First-principles data

crystal  case  functional  calculated smallest direct gap [eV]
α-AlAsO4  biaxial ε∥ = +0.75%, (0001) plane  HSE06  6.344